Within RPBE//rev-vdW-DF2, Al(CH₃)₃* dissociation to Al(CH₃)₂* + CH₃* on RuAl(100)-Al (remark: this method puts whole depositions too far uphill) is found to have an energy of reaction with all species adsorbed separately of 0.24 eV.
the reaction Ti(N(CH3)2)2(Cp)* → Ti(N(CH3)2)2* + (Cp)* on Si-terminated TiSi(210) (axes b < c < a) was studied in rev-vdW-DF2 (remark: this method puts whole depositions too far uphill), where its energy of reaction with all species adsorbed separately equals 0.22 eV.
the surface reaction AlHCl_ads → AlCl_ads + H_ads on single-crystal Co(0001) was studied in r2SCAN+rVV10//rev-vdW-DF2 (remark: this method puts whole depositions too far uphill), where its energy of reaction with all species adsorbed separately equals -0.88 eV.
Within rev-vdW-DF2, the reaction Mo(N(CH3)2)4* → Mo(N(CH3)2)3* + N(CH3)2* on Mo/N-terminated β-Mo2N(001) (remark: this method puts whole depositions too far uphill) is found to have an energy of reaction with all species adsorbed separately of -1.50 eV.
Within RPBE//r2SCAN+rVV10, the reaction Sn (second layer) + Si (top layer) → Sn (top layer) + Si (second layer) (direct exchange between the top two layers; the two bonded atoms swap places directly, with no adatom or vacancy to help) on Cl-covered Si(001)-2×1, strained by −1.5% in its plane (2.29 nm² cell) (remark: not checked against measurements) is found to have a reaction energy ΔE of -0.12 eV.
scission of surface-bound SiH₃OH into surface-bound SiH₃ and OH on W(110) was studied in RPBE//rev-vdW-DF2 (remark: not checked against measurements), where its energy of reaction with all species adsorbed separately equals 0.09 eV.
Within RPBE//r2SCAN+rVV10, the etch step (*Ge)2(*SiF)GeF → the surface without it + GeF2(g) (GeF2 leaving, with its neighbour's F) on F-terminated Si₀.₅Ge₀.₅(100)-(2×1) surface with one F per dimer atom (in-plane supercell area: 1.22 nm2) (remark: not checked against measurements; for the first to leave a perfect terrace; one random arrangement of the alloy) is found to have a reaction energy with the products still adsorbed of 3.01 eV.
Within r2SCAN+rVV10//rev-vdW-DF2, CH₂NH_ads → CHNH_ads + H_ads on silicon-terminated Mo₃Si(110) (remark: not checked against measurements) is found to have an energy of reaction with all species adsorbed separately of 0.44 eV.
Within rev-vdW-DF2, the reaction BF2* → BF* + F* on Mo(321) precovered with 23.4 B per nm² (1.11 nm² cell) (remark: not checked against measurements; the surface itself rearranges; the layer rearranges into a lower form than its reference; the layer has a lower arrangement that the search missed) is found to have an energy of reaction with all species adsorbed separately of 0.11 eV.
Within rev-vdW-DF2//r2SCAN+rVV10, the reaction Ru(dmbd)(CO)3 → Ru(dmbd)(CO)2* + CO* (Ru(dmbd)(CO)3 = tricarbonyl(2,3-dimethylbutadiene)ruthenium) at a full inhibitor layer of butanal (bound by butanal → C4H7O* + ½ H2; 5.6 per nm²) on pristine (100) surface of TiN (1.78 nm² periodic slab model) (remark: not checked against measurements; the inhibitors move aside, over an unknown barrier) is found to have a reaction energy from the separated reactants to the adsorbed products of 2.35 eV.
the reaction Ir(CH2CHCHCH2)* → Ir(CH2CHCCH2)* + H* on Ir(211) was studied in rev-vdW-DF2 (remark: this method puts whole depositions too far uphill), where its energy of reaction with all species adsorbed separately equals 0.11 eV.
Within HSE06-D3(BJ)//r2SCAN+rVV10, the reaction O-H* + HfCl4 → O-HfCl3* + HCl at a full inhibitor layer of acetylacetone (enol) (bound by Hacac + OH* → C5H7O2* + H2O; 2.8 per nm²) on native cobalt oxide, modelled as wurtzite CoO(0001) with 5.7 bridging OH/nm² (1.40 nm² periodic slab model) (remark: not checked against measurements) is found to have a net reaction energy with reactants and products at infinite separation of -1.27 eV.
Within HSE06-D3(BJ)//r2SCAN+rVV10, the etch step (*N)2(*NH)SiF + HF(g) + H2O(g) → (*N)(*NH)SiF2 + *NH + H2O(g) (HF breaking the Si-N back bond (to *N), with H2O as the proton's relay) on a-Si₃N₄ with 4.3 NH₂/nm² and 4.3 NH/nm² (fourfold-coordinated Si, initially 1.61 Å from F and 1.70/1.78/1.82 Å from its N neighbors, 1.78 Å bond dissociates, 1.16 nm² simulation cell) (remark: not checked against measurements; its edge-sharing tetrahedra may be unusually reactive; one patch of a glass that a learned potential made; one site of one small amorphous model; the surface is metastable, as it has a lower form) is found to have a reaction energy ΔEr (free reactants → free products) of -1.21 eV and a relative energy of the adsorbed product state (separated reactants = 0) of -1.76 eV.
the reaction Al(Me-amd)(CH3)2* → Al(Me-amd)(CH3)* + CH3* on Al/Ir-terminated IrAl(110) (Me-amd: N,N'-dimethylacetamidinate) was studied in optB88-vdW//rev-vdW-DF2 (remark: this method puts whole depositions too far uphill), where its energy of reaction with all species adsorbed separately equals -0.43 eV.
Within optB88-vdW//rev-vdW-DF2, H₂* + I* → HI* + H* on an Al-terminated Al₃Ta(110) slab (remark: not checked against measurements) is found to have an energy of reaction with all species adsorbed separately of 1.59 eV.
Within optB88-vdW//rev-vdW-DF2, the surface reaction CHNHC_ads → CNHC_ads + H_ads on single-crystal Ni(111) (remark: not checked against measurements) is found to have an energy of reaction with all species adsorbed separately of 0.25 eV.
the reaction BHOC(CH3)(CHC(CH3)(O))* → BOC(CH3)(CHC(CH3)(O))* + H* on Rh(111) was studied in r2SCAN+rVV10//rev-vdW-DF2 (remark: not checked against measurements; the slab's lower magnetic state isn't used), where its energy of reaction with all species adsorbed separately equals -0.29 eV.
Within HSE06-D3(BJ)//r2SCAN+rVV10, the reaction Si-H* + AsH3 → Si-AsH2* + H2 on H-capped silicon (100)-(2×1) surface, one H on each atom of the dimers (1.18 nm² periodic slab model) (remark: not checked against measurements) is found to have a reaction energy from the separated reactants to the adsorbed products of -0.56 eV, a net reaction energy with reactants and products at infinite separation of -0.52 eV and a product desorption energy of 0.04 eV.
Within HSE06-D3(BJ)//r2SCAN+rVV10, the reaction O-H* + MoO2Cl2 → O-MoO2Cl* + HCl at a full inhibitor layer of hexamethyldisilazane (bound by SiMe3(NHSiMe3) + H* → SiC3H9* + SiC3H11N; 2.7 per nm²) on a-Al₂O₃ (7.2 OH/nm²) (1.11 nm² periodic slab model) (remark: not checked against measurements; one patch of a glass that a learned potential made; the slab has a lower form) is found to have a net reaction energy with reactants and products at infinite separation of 0.14 eV.
the reaction Sc(N(CH3)2)* → Sc(CH3NCH2)* + H* on Al/Sc-terminated Al3Sc(111) was studied in rev-vdW-DF2 (remark: this method puts whole depositions too far uphill), where its energy of reaction with all species adsorbed separately equals 0.01 eV.
the reaction Al(CH3)Cl* → Al(CH3)* + Cl* on Al/Ni-terminated NiAl(110) was studied in RPBE//rev-vdW-DF2 (remark: this method puts whole depositions too far uphill), where its energy of reaction with all species adsorbed separately equals 0.49 eV.
Within RPBE//rev-vdW-DF2, the reaction CHC(O)CH2O* → CH2C(CH)O* + O* on Cu(111) (remark: not checked against measurements) is found to have an energy of reaction with all species adsorbed separately of 0.61 eV.
Within optB88-vdW//rev-vdW-DF2, COOH dissociation into CO and OH on the Si-terminated (011) surface of IrSi (lattice axes b < a < c) (remark: not checked against measurements) is found to have an energy of reaction with all species adsorbed separately of -0.86 eV.
Within r2SCAN+rVV10//rev-vdW-DF2, the surface reaction PF₂_ads → PF_ads + F_ads on single-crystal Ru(0001) (remark: not checked against measurements) is found to have an energy of reaction with all species adsorbed separately of -0.28 eV.
The reaction O-H* + Si3H8 → O-SiH(SiH3)2* + H2 on SiOCH, modeled as methylated amorphous SiO₂ with 2.8 Si-CH₃ and 1.4 OH per nm² (1.45 nm² periodic slab model) was studied in r2SCAN+rVV10 (remark: not checked against measurements; one patch of a glass that a learned potential made; the slab may have a lower form), where its reaction energy from the separated reactants to the adsorbed products equals -1.02 eV, its net reaction energy with reactants and products at infinite separation equals -0.97 eV and its product desorption energy equals 0.05 eV.
Within rev-vdW-DF2, Al(CH₃)₂Cl₂(ads) → Al(CH₃)₂Cl(ads) + Cl(ads) on CoAl(110) with mixed Al/Co termination (remark: this method puts whole depositions too far uphill; a bond is so stretched that an adsorbate may be little more than its pieces; a pose with a barely broken bond is lower) is found to have an energy of reaction with all species adsorbed separately of 0.13 eV.
Within r2SCAN+rVV10, the reaction O-H* + Ru(EtCp)(NC4H4) → O-Ru(NC4H4)* + EtCpH (Ru(EtCp)(NC4H4) = (ethylcyclopentadienyl)(pyrrolyl)ruthenium) on OH-terminated a-WO₃ (4.1 OH/nm²) as a model for tungsten native oxide (1.46 nm² periodic slab model) (remark: not checked against measurements; one patch of a glass that a learned potential made) is found to have a reaction energy from the separated reactants to the adsorbed products of -0.31 eV, a net reaction energy with reactants and products at infinite separation of 1.13 eV and a product desorption energy of 1.45 eV.
The reaction Si-CH3 + H2S → Si-SH + CH4 of one molecule with one Si-CH3 bond in amorphous Si₃₆N₂₂C₂₈H₅₄ (SiCN:H, [H] = 39 at.%) (for cleavage of one typical 1.85 Å bond between the Si under attack (bound to 1 H, 2 N, 1 C) and the departing C (bound to 3 H, 1 Si, at 110°, 111° and 111° to that bond)) was studied in rev-vdW-DF2 on r2SCAN+rVV10 geometries (remark: the same calculation in r2SCAN+rVV10 missed its lab check on reaction energies; the glass is a bond-switching model), where its overall reaction energy from the separated molecule and glass to the reacted glass and gaseous by-product (negative if exothermic) equals -0.83 eV.
Within r2SCAN+rVV10, the reaction O-H* + MoO2Cl2 → O-MoO2Cl* + HCl at a full inhibitor layer of butanethiol (bound by BuSH + OH* → C4H9S* + H2O; 3.1 per nm²), less one molecule per cell, on a-Ta₂O₅ (4.7 OH/nm²) (1.27 nm² periodic slab model) (remark: not checked against measurements; one patch of a glass that a learned potential made; the separated products may be too high; the slab has a lower form) is found to have a net reaction energy with reactants and products at infinite separation of -0.30 eV.
the reaction SiHCH2CHCH2* → CH2CHCH2* + SiH* on Ni/Si-terminated NiSi(111) was studied in optB88-vdW//rev-vdW-DF2 (remark: not checked against measurements; the surface itself rearranges), where its energy of reaction with all species adsorbed separately equals -0.77 eV.
Within rev-vdW-DF2, the decomposition of the OH adsorbate to H and O adatoms on silicon-terminated tetragonal WSi₂(112) (remark: not checked against measurements; the surface itself rearranges) is found to have an energy of reaction with all species adsorbed separately of -0.13 eV.
The reaction O-H* + MoO2Br2 → O-MoO2Br* + HBr on a-TiO₂ (4.1 OH/nm²) (1.46 nm² periodic slab model) was studied in ωB97M-V//r2SCAN+rVV10 (remark: not checked against measurements; one patch of a glass that a learned potential made), where its reaction energy from the separated reactants to the adsorbed products equals -1.07 eV, its net reaction energy with reactants and products at infinite separation equals -0.60 eV and its product desorption energy equals 0.46 eV.